Simulation summary

hexagonal WSi2 (P6222, No. 180), point defect Fe_W, substituted fraction x = 1/9
functional: r2SCAN meta-GGA
lattice constant a: 4.572 Å
lattice constant c: 6.571 Å
mean distance from the doped site to its 10 nearest neighbours: 2.579 Å
change in volume per atom: -0.739 %

hexagonal Mg1 O1(11-20) surface (P63mc, No. 186), t_film = 4.9 Å
functional: HSE06 hybrid DFT
surface energy: 1.44 J/m2
experimental value: Mg1 O1 (Fm-3m): mean surface energy = 1 J/m² (298 K)

hexagonal Ca1 Mg3(10-11) surface (P63/mmc, No. 194), t_film = 7.9 Å
functional: HSE06 hybrid DFT
work function: 3.44 eV

trigonal Pd2 Y3 Zn1(10-10) surface (P-3m1, No. 164), t_film = 8.5 Å
functional: HSE06 hybrid DFT
work function: 3.26 eV

trigonal Ba1 F6 V2 (P-31m, No. 162)
functional: r2SCAN+D3(BJ)-ATM
remark: not the ground state
largest spin moment on one atom: 2.437 μB

tetragonal Nb1 Ni1 Si1 (P4/nmm, No. 129)
functional: N12
density of states within about 0.4 eV of the Fermi level: 0.698 states/eV per atom

BaAg2TiF8 (P2/m), neutral F vacancy (1-fold site), 36-atom cell
functional: WC
remark: doubtful: the moment doesn't fit the electron count, so bands are partly filled on this k-mesh
calculated widest gap near the Fermi level: 2.067 eV
calculated gap between filled and empty levels: 0.000 eV

tetragonal Au1 Cs2 H5(100) surface (I4mm, No. 107), t_film = 9.3 Å
functional: TASK
remark: doubtful
calculated smallest direct gap: 2.697 eV

TiNb2Mo5 (I4/mmm), V substituting for Ti, 1 in 4
functional: HSE06 hybrid DFT
density of states within about 0.4 eV of the Fermi level: 0.599 states/eV per atom

TaNb3Au2 (Imma)
functional: r2SCAN meta-GGA
density: 13.30 g/cm³
mean distance to the nearest neighbour: 2.828 Å
lattice constant a: 4.763 Å
lattice constant b: 4.764 Å
lattice constant c: 18.79 Å
mean distance from Nb to its 14 nearest neighbours: 3.048 Å

orthorhombic La1 Pt2 Y1(010) surface (Amm2, No. 38), t_film = 5.7 Å
functional: r2SCAN meta-GGA
density of states within about 0.2 eV of the Fermi level: 0.745 states/eV per atom

tetragonal Pd5 Si1 Y1 (P4/mmm, No. 123), neutral point defect Vac_Si, supercell of 28 atoms
functional: DFT-LDA
density of states within about 0.4 eV of the Fermi level: 0.454 states/eV per atom

Ti3FeAl3Si2 (P-62m), V substituting for Ti, 11.1% V
functional: DFT (PBEsol)
density of states within about 0.4 eV of the Fermi level: 0.776 states/eV per atom

MgYAu2 (P63/mmc)
functional: SOGGA
density of states within about 0.2 eV of the Fermi level: 0.625 states/eV per atom

hexagonal Bi1 C2 Ga1 Sc4(11-20) surface (P-6m2, No. 187), t_film = 5.0 Å
functional: DFT-LDA
density of states within about 0.2 eV of the Fermi level: 0.409 states/eV per atom

tetragonal Ga2 Mn5 Zn1(100) surface (I4/mmm, No. 139), t_film = 9.4 Å
functional: HSE06 hybrid DFT
density of states within about 0.2 eV of the Fermi level: 0.332 states/eV per atom
spin polarisation near the Fermi level: -28.98 %
largest spin moment on one atom: 3.977 μB

fcc Pt, point defect Fe_Pt, substituted fraction x = 1/27
functional: r2SCAN meta-GGA
spin polarisation near the Fermi level: -9.37 %
largest spin moment on one atom: 3.627 μB

monoclinic Al2 N1 P1(010) surface (Cm, No. 8), t_film = 8.7 Å
functional: HSE06 hybrid DFT
calculated band gap: 1.97 eV

monoclinic Cd2 S1 Se2 Zn1 (Pm, No. 6), neutral point defect Vac_Cd (site 2 of 4), supercell of 48 atoms
functional: r2SCAN meta-GGA
mean outward shift of the defect site's first shell of neighbours: -0.231 Å
largest shift of a host atom: 0.346 Å

NaSrCuF6 (P312), neutral Na interstitial, 27-atom cell
functional: DFT (PBEsol)
net spin moment of the cell: 5 μB
largest spin moment on one atom: 1.106 μB

orthorhombic Cu1 Pd1 Rh1 Ti1 (Pmmm, No. 47), neutral point defect Pd_Ti, 32-atom simulation cell, with respect to the elemental phases
functional: HSE06 hybrid DFT
remark: doubtful: it includes the strain energy of another functional's geometry
formation energy: 2.29 eV

rhombohedral Co1 Fe1 Sb2 Ti2 (R3m, No. 160)
functional: DFT (PBEsol)
lattice constant a: 4.122 Å
lattice constant c: 20.34 Å
density: 7.559 g/cm³
mean distance to the nearest neighbour: 2.521 Å
shortest distance between two atoms: 2.518 Å

tetragonal Cu4 La3 O2 P4 (I4/mmm, No. 139), neutral point defect Vac_P (5-fold site), supercell of 26 atoms
functional: HSE06 hybrid DFT
density of states within about 0.4 eV of the Fermi level: 0.173 states/eV per atom

monoclinic Fe2 Ni5(110) surface (C2/c, No. 15), t_film = 8.0 Å
functional: DFT-LDA
magnetic moment: 1.25 μB/atom

cubic Al1 Fe1 Mn1 W1(110) surface (F-43m, No. 216), t_film = 8.2 Å
functional: r2SCAN meta-GGA
remark: doubtful
magnetic moment: 0.53 μB/atom

monoclinic Hf5 In4 Nb3 (Cm, No. 8)
functional: r2SCAN+D3(BJ)+SOC
remark: doubtful: the average over energy may be far from the value at the Fermi level itself, and can even change the other way
density of states within about 0.4 eV of the Fermi level: 0.750 states/eV per atom

tetragonal Al1 Ni3 Te4 (I-42m, No. 121)
functional: PBEsol+DMFT
calculated band gap: 0.00 eV

trigonal Ga2 La1 Mg1 Ni2 (P-3m1, No. 164)
functional: PET-OMat-S (machine-learned potential)
volume: 18.3 Å³/atom

monoclinic Ag7 Au1 Cu1 Sn2 (Cm, No. 8)
functional: DFT (PBEsol)
formation energy: -0.02 eV/atom

ScPd5As (P4/mmm), Ga substituting for As, 1 in 4
functional: HSE06 hybrid DFT
substitution energy: -0.44 eV

hexagonal As2 Co1 Hf1 Y1(11-20) surface (P63mc, No. 186), t_film = 8.0 Å
functional: HSE06 hybrid DFT
remark: doubtful: it includes the strain energy of another functional's geometry
surface energy: 1.71 J/m2

orthorhombic Mg2 O3 Zn1(100) surface (Cmc21, No. 36), t_film = 4.9 Å
functional: DFT (PBEsol)
surface energy: 1.46 J/m2